{"formula": "amorphous SiO2 with 4.1 OH per nm²", "case": "reaction CCTBA → Co2(CO)5(C6H10)* + CO (CCTBA = dicobalt hexacarbonyl tert-butylacetylene), 1.45 nm² cell, gas at 10 Pa", "xc": "transition-state theory on HSE06-D3(BJ)//r2SCAN+rVV10", "remark": "r2SCAN+rVV10 missed its lab check on sticking probabilities; a lower path may exist; its electronic state is in doubt; one patch of a glass that a learned potential made; the saddle may be that of another motion; the slab has a lower form", "common logarithm of the net per-site reaction rate in s⁻¹ at 150 °C, competition from other reactions ignored": -6.4, "common logarithm of the net per-site reaction rate in s⁻¹ at 250 °C, competition from other reactions ignored": -5.3, "common logarithm of the net per-site reaction rate in s⁻¹ at 350 °C, competition from other reactions ignored": -4.5, "common logarithm of the net per-site reaction rate in s⁻¹ at 450 °C, competition from other reactions ignored": -3.9}